Compound  Symmetry  Case  Functional  Remark  Result
Zr-Ag compound ZrAg2  I4/mmm, #139  -  GGA-PBEsol  -  DOS within ~0.2 eV of E_F 0.542 states/eV per atom; average electron speed at the Fermi level 2.420 10⁵ m/s
Ti-V-Au compound Ti2VAu  Ama2, #40  -  GGA-PBEsol  -  calculated energy band gap 0.0 eV
IrAu8  I4/mmm  -  r2SCAN+SOC  doubtful: it includes the strain energy of another functional's geometry  ΔE_f 0.1 eV per atom
HgZn7S4Te4  P3m1  P substituting for Te (site 4 of 4), 1 in 12  GGA-PBEsol  doubtful  total spin moment per cell 0.251 Bohr magnetons; maximum local spin moment 0.036 Bohr magnetons